Within r2SCAN+rVV10, C11H12BrClN2O2 (P-1) is found to have a quadrupole coupling size (Cl) of 4.45 MHz and a highest NQR line (Cl) of 2.27 MHz.
Within r²SCAN, Mg2Ni3In3 (P63/mcm) is found to have a width of hyperbolic range of 0.00 eV and a mean interband ε2 from 800 to 2500 nm of 44.
Mn4GeSe8 (R-3m) was studied in r²SCAN, where its net moment equals 1.1 μB/atom.
Within r2SCAN+U+rVV10, K2TlCrI6 (R-3) is found to have a field gradient Vzz (K) of 0.87 ×10²¹ V/m², a field gradient's asymmetry (K) of 0.02, a quadrupole coupling size (K) of 1.27 MHz, a highest NQR line (K) of 0.634 MHz, a field gradient Vzz (Tl) of 4.64 ×10²¹ V/m² and a field gradient's asymmetry (Tl) of 0.05.